Calculated properties

Calculations on bis(cyclopentadienyl)ruthenium adsorbed on a full inhibitor layer of trimethoxy(propyl)silane (bound by Si(nPr)(OMe)3 → SiC6H15O3* + ½ H2; 1.9 per nm²), less one molecule per cell, on clean Ru(0001) (1.57 nm² of surface per supercell) with r2SCAN+rVV10 (remark: it binds more strongly between the inhibitors) yield a d_min(H_molecule–Ru_surface) of 2.97 Å, a h(Ru) of the precursor above the uppermost heavy atom of the unperturbed layer of -0.6 Å and a sum of the Bader net atomic charges over the adsorbed molecule of -0.09 e.